formula  space group  system  functional  remark  result
TaSnS4  C2/m  sheet, 1 layer  rev-vdW-DF2  -  N(E) within ~0.2 eV of EF 0.411 states/eV per atom
monoclinic W₇MoN₈  P2  neutral W-site vacancy (site 4 of 4), 32-atom host supercell, chemical potentials taken from the elemental phases  hybrid DFT (HSE06)  doubtful: it includes the strain energy of another functional's geometry  formation enthalpy -2.91 eV
Ba2Mg3Ag  R-3m  -  MS2  -  N(E) within ~0.4 eV of EF 0.860 states/eV per atom
RaPdO3  P63mc  -  HISS  -  computed largest eigenvalue gap in the neighborhood of the Fermi level 3.982 eV; computed gap between the highest occupied and lowest unoccupied levels 3.982 eV
orthorhombic Au₂Sn₂Sb  Cmc2₁  (010) facet, film 18.8 angstroms in thickness  DFT (r2SCAN)  -  specific surface energy 0.51 J/m2
tetragonal Ti₂RhCuAl₈  P4/mmm  Si replacing Al (next to 5 Al, 2 Rh and 2 Ti), substitution level 1/16  DFT (PBEsol)  -  N(E) within ~0.4 eV of EF 0.492 states/eV per atom
tetragonal Hg₂Zn₃S₄Se  I4̄m2  (100) facet, film 3.9 angstroms in thickness  DFT (r2SCAN)  -  ionization potential 5.84 eV
hexagonal La₆AlTe₂  P6̄2m  (101̄0) facet, film 7.5 angstroms in thickness  DFT (r2SCAN)  -  N(E) within ~0.2 eV of EF 1.395 states/eV per atom